Relaxed structures from a DFT study of the reaction Sn-O-H* + InMe3 → Sn-O-InMe2* + CH4 (next cycle's ligand exchange; following O-H* + SnCl4 → O-SnCl3* + HCl and then O-SnCl3* + H2O → O-SnCl2(OH)* + HCl and then O-SnCl2(OH)* + H2O → O-SnCl(OH)2* + HCl and then O-SnCl(OH)2* + H2O → O-Sn(OH)3* + HCl; the grafted Sn is bonded to one O and one OH of the surface) on α-cristobalite SiO2(101) with 4.9 single silanols per nm²

They can include metastable forms, forms that only their symmetry keeps from distorting, and reference structures, such as a clean host or a free molecule. Many lattices were held, and may come from another functional. Learned potentials proposed many of the starting structures, and made any amorphous part.

A slab (3 C, 27 H, 1 In, 67 O, 32 Si and 1 Sn atoms), relaxed in r2SCAN+rVV10 with the first 40 atoms held:
131
Lattice="12.8567 0 0 -2.0524 12.6918 0 0 0 27.5" pbc="T T F"
H 7.08 2.814 6
H 3.353 5.987 6
H -0.375 9.16 6
H 8.755 12.333 6
H 1.73 0.184 6.474
H 10.859 3.357 6.474
H 7.132 6.53 6.474
H 3.405 9.703 6.474
O 5.86 1.102 7.332
O 2.133 4.275 7.332
O 11.262 7.448 7.332
O 7.535 10.621 7.332
Si 6.589 2.542 7.355
Si 2.862 5.715 7.355
Si -0.866 8.888 7.355
Si 8.264 12.061 7.355
Si 2.254 0.294 7.843
O 9.266 0.518 7.774
Si 11.383 3.467 7.843
O 5.539 3.691 7.774
Si 7.656 6.64 7.843
O 1.812 6.864 7.774
Si 3.929 9.813 7.843
O 10.942 10.037 7.774
O 0 2.816 7.898
O 9.129 5.989 7.898
O 5.402 9.162 7.898
O 1.675 12.335 7.898
Si 5.232 0.017 8.345
O 2.383 1.84 8.29
Si 1.505 3.19 8.345
O 11.512 5.013 8.29
Si 10.634 6.363 8.345
O 7.785 8.186 8.29
Si 6.907 9.536 8.345
O 4.058 11.358 8.29
O 7.806 2.577 8.414
O 4.078 5.75 8.414
O 0.351 8.923 8.414
O 9.48 12.096 8.414
Si 9.109 1.722 8.849
Si 1.648 8.067 8.84
O 10.409 2.677 8.866
Si 5.379 4.892 8.854
O 6.677 5.854 8.866
O 2.956 9.017 8.868
Si 10.782 11.236 8.85
O -0.774 12.195 8.866
O 5.252 0.674 9.821
O 1.52 3.839 9.822
O 10.669 7.023 9.815
O 6.888 10.1 9.866
O 5.212 4.303 10.35
O 1.412 7.48 10.319
O 10.595 10.631 10.333
O 8.947 1.141 10.351
O 9.2 5.356 11.186
Si 4.606 0.418 11.275
O 0.134 2.166 11.278
Si 0.891 3.596 11.288
Si 10.004 6.762 11.257
O 1.852 11.657 11.257
Si 6.337 9.916 11.37
O 5.496 8.546 11.537
O -0.125 4.796 11.649
O 8.995 7.969 11.621
O 3.565 1.581 11.661
O 5.344 11.159 11.707
Si 1.966 7.663 11.822
Si -1.701 10.835 11.842
Si 9.501 1.387 11.857
Si 5.718 4.476 11.88
O 3.416 6.962 11.944
O -0.227 10.194 12.003
O 10.943 0.72 12.097
O 7.201 3.873 12.094
O 9.627 2.955 12.204
O 2.175 9.218 12.216
O -1.568 12.404 12.184
Si 8.74 4.299 12.329
O 5.818 6.037 12.291
Si 1.304 10.58 12.347
O 5.813 0.486 12.367
Si 12.497 1.076 12.379
O 2.082 3.624 12.379
O 11.154 6.737 12.388
Si 4.9 7.349 12.45
O 7.545 9.982 12.437
Si 5.108 12.383 12.718
O 8.43 0.661 12.843
Si 3.368 2.738 12.793
O 4.689 3.674 12.829
Si -0.35 5.944 12.777
O 0.911 6.957 12.813
Si 8.858 9.085 12.795
O 10.135 10.076 12.835
O 8.952 4.991 13.788
O 1.479 11.206 13.815
O -0.177 1.653 13.879
O 4.911 7.708 14.043
H 0.728 1.758 14.206
O 3.006 2.122 14.239
H 9.832 4.921 14.184
O -0.631 5.32 14.244
O 8.662 8.396 14.241
O 4.769 11.788 14.238
H 8.638 7.434 14.285
H 2.367 5.284 14.37
H 4.475 8.528 14.394
H 5.298 11.044 14.564
H 3.667 1.585 14.731
H 0.146 5.162 14.8
H 6.793 5.006 14.984
H 5.614 3.725 15.323
Sn 2.695 11.335 15.327
H 5.705 0.977 15.449
C 2.407 5.635 15.403
O 3.846 9.71 15.382
H 1.752 6.502 15.524
O 4.827 0.607 15.594
C 6.037 4.662 15.692
In 4.464 6.131 15.955
H 2.077 4.826 16.065
H 3.718 9.227 16.215
H 6.535 4.482 16.649
O 1.749 10.839 16.966
H 5.506 8.395 17.232
H 1.375 11.603 17.418
C 4.738 7.663 17.5
H 3.82 8.186 17.794
H 5.093 7.15 18.399

A slab (3 C, 27 H, 1 In, 67 O, 32 Si and 1 Sn atoms), relaxed in r2SCAN+rVV10 with the first 40 atoms held:
131
Lattice="12.8567 0 0 -2.0524 12.6918 0 0 0 27.5" pbc="T T F"
H 7.08 2.814 6
H 3.353 5.987 6
H -0.375 9.16 6
H 8.755 12.333 6
H 1.73 0.184 6.474
H 10.859 3.357 6.474
H 7.132 6.53 6.474
H 3.405 9.703 6.474
O 5.86 1.102 7.332
O 2.133 4.275 7.332
O 11.262 7.448 7.332
O 7.535 10.621 7.332
Si 6.589 2.542 7.355
Si 2.862 5.715 7.355
Si -0.866 8.888 7.355
Si 8.264 12.061 7.355
Si 2.254 0.294 7.843
O 9.266 0.518 7.774
Si 11.383 3.467 7.843
O 5.539 3.691 7.774
Si 7.656 6.64 7.843
O 1.812 6.864 7.774
Si 3.929 9.813 7.843
O 10.942 10.037 7.774
O 0 2.816 7.898
O 9.129 5.989 7.898
O 5.402 9.162 7.898
O 1.675 12.335 7.898
Si 5.232 0.017 8.345
O 2.383 1.84 8.29
Si 1.505 3.19 8.345
O 11.512 5.013 8.29
Si 10.634 6.363 8.345
O 7.785 8.186 8.29
Si 6.907 9.536 8.345
O 4.058 11.358 8.29
O 7.806 2.577 8.414
O 4.078 5.75 8.414
O 0.351 8.923 8.414
O 9.48 12.096 8.414
Si 9.112 1.722 8.845
Si 1.642 8.064 8.844
Si 10.773 11.237 8.844
O 10.409 2.681 8.863
Si 5.378 4.894 8.858
O 6.681 5.848 8.866
O 2.953 9.013 8.871
O -0.772 12.183 8.868
O 5.277 0.617 9.846
O 1.581 3.832 9.823
O 10.701 7.028 9.81
O 6.887 10.115 9.863
O 8.976 1.134 10.34
O 1.365 7.468 10.318
O 10.496 10.656 10.321
O 5.208 4.334 10.37
O 0.278 2.039 11.197
O 9.283 5.314 11.168
Si 4.718 0.324 11.331
Si 0.983 3.491 11.277
Si 10.074 6.724 11.256
O 1.952 11.563 11.338
Si 6.38 9.882 11.384
O 5.587 8.474 11.473
O 3.657 1.481 11.715
O -0.097 4.625 11.668
O 9.05 7.896 11.656
O -0.235 10.106 11.727
Si 9.55 1.369 11.837
O 3.453 6.932 11.801
Si 1.974 7.567 11.807
Si -1.702 10.776 11.79
O 5.389 11.083 11.827
Si 5.734 4.478 11.896
O 11.014 0.727 12.047
O 7.231 3.894 12.063
O 9.671 2.94 12.193
O -1.528 12.319 12.237
Si 12.572 1.021 12.333
Si 8.778 4.276 12.306
O 2.112 9.108 12.293
Si 1.232 10.47 12.291
O 5.912 0.399 12.419
O 2.156 3.519 12.394
O 5.781 6.009 12.422
O 11.257 6.688 12.358
Si 4.883 7.381 12.442
O 7.629 9.931 12.407
O 8.513 0.654 12.83
Si 3.454 2.647 12.822
Si -0.312 5.801 12.758
O 0.997 6.755 12.816
Si 8.913 9.033 12.805
O 10.219 9.991 12.843
O 4.751 3.623 12.864
Si 5.222 12.32 12.86
O -0.07 1.7 13.801
O 8.968 4.966 13.776
O 1.084 11.026 13.795
O 4.725 7.857 13.96
H 9.875 4.97 14.119
H 0.831 1.656 14.153
O -0.687 5.148 14.204
O 3.103 2.041 14.282
H 2.612 5.258 14.321
H 8.623 7.396 14.282
O 8.738 8.352 14.262
H -0.311 4.281 14.395
O 5.1 11.899 14.414
H 3.707 1.41 14.728
H 3.915 9.11 14.694
H 4.819 11.002 14.713
H 5.659 0.199 15.363
C 2.875 5.459 15.36
In 4.841 6.278 15.403
O 3.776 9.848 15.355
Sn 2.16 10.948 15.413
H 7.467 5.732 15.525
O 4.733 0.134 15.662
H 2.182 6.204 15.757
H 2.811 4.539 15.94
C 6.819 6.32 16.176
H 7.153 7.359 16.191
H 0.1 10.222 16.55
O 1.008 10.341 16.855
H 6.848 5.902 17.182
H 4.013 8.279 17.263
H 3.747 6.671 18.037
C 4.111 7.69 18.18
H 5.152 7.672 18.499
H 3.498 8.165 18.946

A slab (3 C, 27 H, 1 In, 67 O, 32 Si and 1 Sn atoms), relaxed in r2SCAN+rVV10 with the first 40 atoms held:
131
Lattice="12.8567 0 0 -2.0524 12.6918 0 0 0 27.5" pbc="T T F"
H 7.08 2.814 6
H 3.353 5.987 6
H -0.375 9.16 6
H 8.755 12.333 6
H 1.73 0.184 6.474
H 10.859 3.357 6.474
H 7.132 6.53 6.474
H 3.405 9.703 6.474
O 5.86 1.102 7.332
O 2.133 4.275 7.332
O 11.262 7.448 7.332
O 7.535 10.621 7.332
Si 6.589 2.542 7.355
Si 2.862 5.715 7.355
Si -0.866 8.888 7.355
Si 8.264 12.061 7.355
Si 2.254 0.294 7.843
O 9.266 0.518 7.774
Si 11.383 3.467 7.843
O 5.539 3.691 7.774
Si 7.656 6.64 7.843
O 1.812 6.864 7.774
Si 3.929 9.813 7.843
O 10.942 10.037 7.774
O 0 2.816 7.898
O 9.129 5.989 7.898
O 5.402 9.162 7.898
O 1.675 12.335 7.898
Si 5.232 0.017 8.345
O 2.383 1.84 8.29
Si 1.505 3.19 8.345
O 11.512 5.013 8.29
Si 10.634 6.363 8.345
O 7.785 8.186 8.29
Si 6.907 9.536 8.345
O 4.058 11.358 8.29
O 7.806 2.577 8.414
O 4.078 5.75 8.414
O 0.351 8.923 8.414
O 9.48 12.096 8.414
Si 1.645 8.065 8.85
Si 10.777 11.238 8.847
Si 9.109 1.721 8.851
O 10.41 2.676 8.867
Si 5.378 4.894 8.858
O 6.684 5.845 8.865
O 2.953 9.017 8.868
O -0.773 12.19 8.868
O 5.25 0.636 9.84
O 1.549 3.823 9.827
O 10.667 7.005 9.823
O 6.949 10.151 9.838
O 1.395 7.49 10.336
O 10.54 10.655 10.33
O 8.94 1.148 10.355
O 5.189 4.338 10.365
O 0.148 2.102 11.224
O 9.26 5.293 11.222
O 5.531 8.44 11.238
Si 4.607 0.357 11.293
Si 0.906 3.533 11.273
Si 10.023 6.723 11.269
Si 6.319 9.846 11.291
O 1.807 11.614 11.26
O -0.138 4.713 11.629
O 8.987 7.903 11.637
O 5.294 11.057 11.644
O 3.595 1.547 11.685
Si 1.949 7.63 11.848
Si 11.089 10.817 11.842
Si 9.456 1.343 11.878
Si 5.683 4.522 11.899
O 3.418 6.986 11.948
O -0.303 10.148 11.953
O 10.925 0.727 12.115
O 7.165 3.905 12.096
O -1.607 12.373 12.25
O 9.542 2.898 12.296
O 2.08 9.185 12.297
Si 1.21 10.553 12.34
O 5.798 0.367 12.403
Si 12.483 1.067 12.364
O 2.063 3.55 12.402
Si 8.706 4.28 12.364
O 5.777 6.063 12.363
O 11.195 6.731 12.384
Si 4.918 7.448 12.388
O 7.473 9.879 12.425
Si 5.093 12.235 12.716
O 8.409 0.535 12.821
Si 3.383 2.705 12.807
O 4.671 3.685 12.847
Si -0.355 5.857 12.756
O 0.93 6.838 12.833
Si 8.811 9.033 12.791
O 10.061 10.058 12.825
O -0.148 1.744 13.83
O 8.883 4.99 13.824
O 4.978 8.188 13.796
O 1.28 11.224 13.8
H 0.752 1.687 14.185
H 9.786 5.011 14.173
O -0.703 5.164 14.189
O 4.794 11.577 14.208
O 3.046 2.085 14.262
H 8.521 7.395 14.267
O 8.677 8.347 14.251
H -0.329 4.291 14.354
H 3.686 9.29 14.438
H 5.344 10.815 14.44
H 3.704 1.538 14.737
H 3.573 5.227 14.842
H 2.287 6.418 15.123
H 5.777 0.588 15.287
O 3.338 9.466 15.346
Sn 2.392 11.208 15.397
C 3.185 5.965 15.547
O 4.89 0.416 15.625
In 4.641 7.508 15.801
H 6.861 8.945 16.247
H 2.939 5.47 16.487
C 6.225 8.382 16.933
O 1.328 11.011 17.015
H 1.069 10.095 17.164
H 6.832 7.62 17.424
H 2.172 7.812 17.733
H 5.816 9.047 17.695
H 3.187 9.125 18.393
C 2.68 8.188 18.622
H 3.406 7.448 18.961
H 1.95 8.362 19.412

A slab (3 C, 27 H, 1 In, 67 O, 32 Si and 1 Sn atoms), relaxed in r2SCAN+rVV10 with the first 40 atoms held:
131
Lattice="12.8567 0 0 -2.0524 12.6918 0 0 0 27.5" pbc="T T F"
H 7.08 2.814 6
H 3.353 5.987 6
H -0.375 9.16 6
H 8.755 12.333 6
H 1.73 0.184 6.474
H 10.859 3.357 6.474
H 7.132 6.53 6.474
H 3.405 9.703 6.474
O 5.86 1.102 7.332
O 2.133 4.275 7.332
O 11.262 7.448 7.332
O 7.535 10.621 7.332
Si 6.589 2.542 7.355
Si 2.862 5.715 7.355
Si -0.866 8.888 7.355
Si 8.264 12.061 7.355
Si 2.254 0.294 7.843
O 9.266 0.518 7.774
Si 11.383 3.467 7.843
O 5.539 3.691 7.774
Si 7.656 6.64 7.843
O 1.812 6.864 7.774
Si 3.929 9.813 7.843
O 10.942 10.037 7.774
O 0 2.816 7.898
O 9.129 5.989 7.898
O 5.402 9.162 7.898
O 1.675 12.335 7.898
Si 5.232 0.017 8.345
O 2.383 1.84 8.29
Si 1.505 3.19 8.345
O 11.512 5.013 8.29
Si 10.634 6.363 8.345
O 7.785 8.186 8.29
Si 6.907 9.536 8.345
O 4.058 11.358 8.29
O 7.806 2.577 8.414
O 4.078 5.75 8.414
O 0.351 8.923 8.414
O 9.48 12.096 8.414
Si 9.101 1.719 8.85
Si 1.646 8.064 8.849
O 10.409 2.668 8.869
Si 5.38 4.896 8.856
O 6.684 5.848 8.863
O 2.955 9.015 8.869
Si 10.779 11.239 8.851
O -0.773 12.192 8.866
O 5.251 0.65 9.834
O 1.556 3.801 9.837
O 10.652 6.997 9.83
O 6.978 10.159 9.83
O 8.859 1.136 10.341
O 1.405 7.48 10.335
O 10.572 10.664 10.343
O 5.199 4.363 10.369
O 0.08 2.133 11.23
O 5.578 8.403 11.188
O 1.791 11.616 11.206
Si 4.587 0.36 11.274
Si 0.901 3.529 11.284
O 9.302 5.264 11.261
Si 10.04 6.709 11.293
Si 6.342 9.825 11.267
O -0.121 4.734 11.612
O 5.273 11.003 11.6
O 3.592 1.551 11.685
O 8.994 7.881 11.679
Si 9.404 1.289 11.856
Si 5.688 4.532 11.907
Si 1.935 7.636 11.853
Si 11.088 10.855 11.866
O 10.871 0.646 11.986
O 3.419 7.016 11.979
O -0.299 10.214 12.037
O 7.169 3.922 12.104
Si 12.394 1.083 12.338
O 9.505 2.834 12.306
Si 4.928 7.453 12.337
O 2.069 9.193 12.275
Si 1.239 10.582 12.338
O -1.648 12.414 12.275
O 5.783 0.331 12.386
O 2.047 3.515 12.423
Si 8.72 4.248 12.389
O 5.776 6.078 12.387
O 11.224 6.742 12.391
O 7.468 9.856 12.421
Si 5.058 12.173 12.671
O 8.381 0.455 12.822
Si 3.388 2.701 12.826
O 4.663 3.702 12.829
Si -0.34 5.848 12.769
O 0.955 6.817 12.839
Si 8.822 9.035 12.81
O 10.054 10.078 12.828
O 5.056 8.322 13.706
O 12.512 1.822 13.779
O 1.454 11.288 13.769
O 8.902 4.921 13.859
O 4.717 11.404 14.129
H 9.809 4.992 14.189
O -0.691 5.108 14.174
H 5.112 10.514 14.208
O 3.161 2.082 14.293
H -0.37 4.201 14.276
O 8.721 8.412 14.297
H 8.37 7.52 14.386
H 4.35 8.404 14.371
H -0.846 8.692 14.367
H -0.074 1.252 14.521
H 3.895 1.633 14.75
H 0.794 8.692 15.013
H -0.827 12.537 14.995
H 10.352 11.935 15.135
C -0.265 8.66 15.292
Sn 2.679 11.317 15.268
H 6.033 0.776 15.431
O 5.125 0.524 15.632
O 3.492 9.543 15.595
C -1.589 12.166 15.688
H -0.446 7.699 15.779
H 3.024 9.127 16.331
H 0.251 0.224 16.455
In -0.816 10.317 16.591
O 1.422 11.171 16.823
H 1.405 11.987 17.338
C -1.121 10.018 18.721
H 10.727 9.641 18.913
H -0.41 9.287 19.112
H -1.003 10.952 19.278

A slab (3 C, 27 H, 1 In, 67 O, 32 Si and 1 Sn atoms), relaxed in r2SCAN+rVV10 with the first 40 atoms held:
131
Lattice="12.8567 0 0 -2.0524 12.6918 0 0 0 27.5" pbc="T T F"
H 7.08 2.814 6
H 3.353 5.987 6
H -0.375 9.16 6
H 8.755 12.333 6
H 1.73 0.184 6.474
H 10.859 3.357 6.474
H 7.132 6.53 6.474
H 3.405 9.703 6.474
O 5.86 1.102 7.332
O 2.133 4.275 7.332
O 11.262 7.448 7.332
O 7.535 10.621 7.332
Si 6.589 2.542 7.355
Si 2.862 5.715 7.355
Si -0.866 8.888 7.355
Si 8.264 12.061 7.355
Si 2.254 0.294 7.843
O 9.266 0.518 7.774
Si 11.383 3.467 7.843
O 5.539 3.691 7.774
Si 7.656 6.64 7.843
O 1.812 6.864 7.774
Si 3.929 9.813 7.843
O 10.942 10.037 7.774
O 0 2.816 7.898
O 9.129 5.989 7.898
O 5.402 9.162 7.898
O 1.675 12.335 7.898
Si 5.232 0.017 8.345
O 2.383 1.84 8.29
Si 1.505 3.19 8.345
O 11.512 5.013 8.29
Si 10.634 6.363 8.345
O 7.785 8.186 8.29
Si 6.907 9.536 8.345
O 4.058 11.358 8.29
O 7.806 2.577 8.414
O 4.078 5.75 8.414
O 0.351 8.923 8.414
O 9.48 12.096 8.414
Si 9.103 1.72 8.844
O 10.408 2.67 8.867
Si 5.381 4.893 8.852
O 6.679 5.853 8.864
Si 1.649 8.065 8.853
O 2.955 9.018 8.868
Si 10.779 11.239 8.852
O -0.772 12.19 8.867
O 5.241 0.648 9.833
O 1.554 3.813 9.832
O 10.663 7.007 9.825
O 6.936 10.167 9.833
O 8.868 1.128 10.328
O 1.442 7.483 10.346
O 10.562 10.668 10.346
O 5.218 4.315 10.35
O 0.123 2.131 11.243
O 9.263 5.301 11.234
Si 4.592 0.39 11.287
Si 0.914 3.545 11.287
Si 10.03 6.728 11.278
O 5.516 8.476 11.251
Si 6.3 9.89 11.282
O 1.808 11.638 11.265
O -0.125 4.74 11.611
O 8.997 7.915 11.649
O 5.268 11.084 11.648
O 3.584 1.58 11.676
Si 9.445 1.315 11.827
Si 5.72 4.499 11.88
Si 1.948 7.646 11.875
Si 11.092 10.847 11.867
O 10.902 0.648 11.951
O 3.432 7.031 12.046
O -0.293 10.204 12.011
O 7.198 3.89 12.108
O 9.581 2.87 12.228
Si 12.417 1.08 12.339
O 5.833 6.066 12.279
Si 4.961 7.417 12.349
O 2.078 9.204 12.292
O -1.639 12.4 12.29
O 5.796 0.419 12.385
O 2.068 3.565 12.417
Si 8.748 4.25 12.363
O 11.201 6.743 12.393
O 7.456 9.913 12.412
Si 1.235 10.585 12.367
Si 5.073 12.277 12.71
O 8.417 0.537 12.819
Si 3.393 2.724 12.826
O 4.682 3.713 12.825
Si -0.351 5.857 12.763
O 0.939 6.831 12.835
Si 8.788 9.06 12.775
O 10.059 10.055 12.832
O 12.512 1.82 13.78
O 8.977 4.898 13.838
O 5.086 8.105 13.835
O 1.394 11.25 13.82
H 9.89 4.877 14.163
O -0.718 5.119 14.168
O 8.447 8.399 14.223
O 4.741 11.638 14.205
O 3.144 2.11 14.287
H -0.338 4.242 14.31
H 5.951 8.025 14.259
H -0.741 8.872 14.268
H -0.133 1.242 14.536
H 8.929 7.604 14.476
H 5.319 10.943 14.543
H 3.832 1.602 14.759
H 3.845 9.163 15.013
H 10.207 11.943 15.137
H -0.96 12.524 15.058
H 0.624 8.489 15.334
C -0.457 8.665 15.302
Sn 2.531 11.265 15.397
H 5.858 0.718 15.504
H -0.933 7.731 15.614
O 4.946 0.49 15.713
C -1.751 12.16 15.722
O 3.549 9.66 15.796
H 0.072 0.216 16.486
In -1.005 10.298 16.635
O 1.197 11.17 16.876
H 1.163 12.012 17.347
C -1.395 9.978 18.747
H 10.39 9.861 18.93
H -0.887 9.081 19.106
H -1.05 10.831 19.337

A slab (3 C, 27 H, 1 In, 67 O, 32 Si and 1 Sn atoms), relaxed in r2SCAN+rVV10 with the first 40 atoms held:
131
Lattice="12.8567 0 0 -2.0524 12.6918 0 0 0 27.5" pbc="T T F"
H 7.08 2.814 6
H 3.353 5.987 6
H -0.375 9.16 6
H 8.755 12.333 6
H 1.73 0.184 6.474
H 10.859 3.357 6.474
H 7.132 6.53 6.474
H 3.405 9.703 6.474
O 5.86 1.102 7.332
O 2.133 4.275 7.332
O 11.262 7.448 7.332
O 7.535 10.621 7.332
Si 6.589 2.542 7.355
Si 2.862 5.715 7.355
Si -0.866 8.888 7.355
Si 8.264 12.061 7.355
Si 2.254 0.294 7.843
O 9.266 0.518 7.774
Si 11.383 3.467 7.843
O 5.539 3.691 7.774
Si 7.656 6.64 7.843
O 1.812 6.864 7.774
Si 3.929 9.813 7.843
O 10.942 10.037 7.774
O 0 2.816 7.898
O 9.129 5.989 7.898
O 5.402 9.162 7.898
O 1.675 12.335 7.898
Si 5.232 0.017 8.345
O 2.383 1.84 8.29
Si 1.505 3.19 8.345
O 11.512 5.013 8.29
Si 10.634 6.363 8.345
O 7.785 8.186 8.29
Si 6.907 9.536 8.345
O 4.058 11.358 8.29
O 7.806 2.577 8.414
O 4.078 5.75 8.414
O 0.351 8.923 8.414
O 9.48 12.096 8.414
Si 9.108 1.72 8.85
Si 10.78 11.238 8.85
O 10.408 2.676 8.866
Si 5.377 4.892 8.854
O 6.68 5.847 8.866
Si 1.648 8.064 8.85
O 2.954 9.02 8.867
O -0.773 12.193 8.865
O 5.251 0.662 9.828
O 1.54 3.841 9.818
O 10.639 7.004 9.827
O 6.931 10.155 9.838
O 8.94 1.129 10.349
O 5.181 4.308 10.347
O 1.433 7.477 10.338
O 10.574 10.657 10.339
O 0.122 2.14 11.214
O 1.816 11.633 11.222
Si 4.59 0.388 11.272
Si 0.886 3.569 11.263
O 9.232 5.341 11.282
Si 10.011 6.762 11.294
O 5.514 8.472 11.285
Si 6.313 9.873 11.297
O -0.152 4.752 11.616
O 3.573 1.569 11.669
O 8.997 7.964 11.665
O 5.278 11.08 11.651
Si 9.467 1.353 11.865
Si 5.693 4.492 11.875
Si 1.957 7.64 11.859
Si -1.742 10.851 11.853
O 3.429 7.004 12.023
O -0.275 10.199 12.004
O 10.928 0.726 12.115
O 7.164 3.857 12.066
O 9.561 2.911 12.246
O -1.586 12.416 12.227
O 5.818 6.05 12.276
O 2.101 9.202 12.266
Si 1.255 10.581 12.335
O 5.787 0.412 12.383
Si 12.483 1.096 12.356
O 2.05 3.585 12.383
Si 8.692 4.272 12.379
O 11.202 6.773 12.385
Si 4.95 7.407 12.385
O 7.466 9.926 12.423
Si 5.082 12.288 12.685
O 8.41 0.558 12.822
Si 3.362 2.733 12.792
O 4.663 3.694 12.835
Si -0.36 5.885 12.762
O 0.94 6.846 12.83
Si 8.817 9.102 12.814
O 10.071 10.117 12.835
O -0.147 1.774 13.821
O 1.443 11.276 13.774
O 8.802 4.885 13.875
O 5.17 8.016 13.864
H 0.756 1.732 14.169
O 3.005 2.108 14.24
H 9.685 5.086 14.211
O -0.707 5.176 14.184
O 4.744 11.638 14.196
H -0.379 4.28 14.323
O 8.686 8.483 14.298
H 4.501 8.53 14.359
H 7.943 7.897 14.471
H 5.278 10.879 14.478
H 0.219 8.635 14.584
H 3.678 1.593 14.731
H -1.136 9.635 15.156
Sn 2.685 11.334 15.262
H 5.774 0.933 15.379
H -1.168 7.883 15.372
C -0.517 8.763 15.381
O 3.672 9.636 15.468
O 4.903 0.581 15.599
H 3.288 9.101 16.185
H 2.681 7.274 16.792
O 1.559 11.006 16.872
In 0.445 8.951 17.322
H 1.207 11.801 17.287
C 2.305 7.82 17.665
H 3.108 8.442 18.08
H 2.097 7.065 18.429
H -1.299 10.484 18.82
C -0.599 9.686 19.079
H -1.175 8.88 19.542
H 0.104 10.064 19.827

A slab (3 C, 27 H, 1 In, 67 O, 32 Si and 1 Sn atoms), relaxed in r2SCAN+rVV10 with the first 40 atoms held:
131
Lattice="12.8567 0 0 -2.0524 12.6918 0 0 0 27.5" pbc="T T F"
H 7.08 2.814 6
H 3.353 5.987 6
H -0.375 9.16 6
H 8.755 12.333 6
H 1.73 0.184 6.474
H 10.859 3.357 6.474
H 7.132 6.53 6.474
H 3.405 9.703 6.474
O 5.86 1.102 7.332
O 2.133 4.275 7.332
O 11.262 7.448 7.332
O 7.535 10.621 7.332
Si 6.589 2.542 7.355
Si 2.862 5.715 7.355
Si -0.866 8.888 7.355
Si 8.264 12.061 7.355
Si 2.254 0.294 7.843
O 9.266 0.518 7.774
Si 11.383 3.467 7.843
O 5.539 3.691 7.774
Si 7.656 6.64 7.843
O 1.812 6.864 7.774
Si 3.929 9.813 7.843
O 10.942 10.037 7.774
O 0 2.816 7.898
O 9.129 5.989 7.898
O 5.402 9.162 7.898
O 1.675 12.335 7.898
Si 5.232 0.017 8.345
O 2.383 1.84 8.29
Si 1.505 3.19 8.345
O 11.512 5.013 8.29
Si 10.634 6.363 8.345
O 7.785 8.186 8.29
Si 6.907 9.536 8.345
O 4.058 11.358 8.29
O 7.806 2.577 8.414
O 4.078 5.75 8.414
O 0.351 8.923 8.414
O 9.48 12.096 8.414
Si 10.78 11.24 8.845
Si 9.108 1.721 8.853
O 10.409 2.676 8.866
Si 5.377 4.892 8.855
O 6.681 5.848 8.866
Si 1.648 8.064 8.85
O 2.954 9.018 8.868
O -0.773 12.193 8.868
O 5.249 0.678 9.818
O 1.541 3.828 9.825
O 10.67 7.007 9.822
O 6.906 10.143 9.848
O 1.427 7.471 10.336
O 10.566 10.655 10.332
O 8.947 1.143 10.358
O 5.186 4.316 10.352
O 0.125 2.137 11.244
O 9.249 5.303 11.218
O 1.818 11.639 11.194
Si 4.592 0.394 11.263
Si 0.898 3.561 11.276
Si 10.023 6.722 11.266
O 5.486 8.481 11.324
Si 6.295 9.877 11.319
O -0.132 4.755 11.623
O 8.982 7.909 11.621
O 3.563 1.567 11.662
O 5.298 11.093 11.714
Si -1.727 10.843 11.837
Si 9.462 1.355 11.881
Si 5.689 4.499 11.883
Si 1.952 7.646 11.856
O 3.412 6.989 12.031
O -0.264 10.188 11.978
O 10.924 0.725 12.131
O 7.17 3.88 12.074
O 2.114 9.209 12.242
O -1.596 12.4 12.236
O 9.566 2.914 12.275
O 5.806 6.054 12.296
Si 1.268 10.588 12.311
O 5.786 0.426 12.362
Si 12.481 1.085 12.377
O 2.059 3.582 12.398
Si 8.703 4.279 12.358
O 11.182 6.748 12.388
Si 4.927 7.407 12.418
O 7.49 9.886 12.415
Si 8.842 9.066 12.737
Si 5.065 12.307 12.747
O 8.405 0.578 12.84
Si 3.369 2.717 12.802
O 4.671 3.682 12.837
Si -0.358 5.887 12.762
O 0.912 6.887 12.838
O 10.094 10.072 12.812
O 1.431 11.278 13.746
O 8.855 4.982 13.818
O -0.146 1.734 13.852
O 5.131 7.971 13.911
H 0.76 1.693 14.195
O 3.013 2.089 14.244
H 9.751 5.029 14.181
O -0.712 5.194 14.19
O 8.78 8.383 14.231
H 8.307 7.544 14.318
O 4.703 11.744 14.257
H -0.302 4.345 14.393
H 4.539 8.603 14.37
H 3.663 1.554 14.751
H 5.437 11.309 14.756
H 7.446 11.562 14.991
H 6.548 10.001 15.187
Sn 2.553 11.281 15.344
H 5.702 0.812 15.384
H 10.893 11.369 15.385
O 3.696 9.668 15.527
O 4.824 0.527 15.665
H -1.269 9.749 15.668
C 7.155 10.767 15.683
C 10.913 10.514 16.063
H 3.258 9.105 16.181
In 8.934 9.635 16.317
H 0.412 10.856 16.548
H 6.618 11.181 16.54
O 1.344 10.754 16.79
H -1.587 10.838 17.046
H 7.718 7.332 17.188
H 9.458 7.22 17.532
C 8.592 7.884 17.546
H 8.402 8.17 18.583
